Computed values

When an O atom (bonded to 3 In and 1 Zn; 2.59 Å from the defect) at an O vacancy (charge +2; the missing O was bonded to 1 In and 2 Ga; nearest metals Ga at 1.6 Å, Ga at 2.1 Å, In at 2.3 Å, In at 3.3 Å and Zn at 3.6 Å) in InGaZnO4 (amorphous, quench rate = 270 K/ps) is calculated with r2SCAN meta-GGA (remark: such values missed their lab check; a learned potential made the glass; includes a lasting rearrangement of the glass), the quadrupole coupling C_Q of ¹⁷O is -2.62 MHz and the field-gradient asymmetry η is 0.48.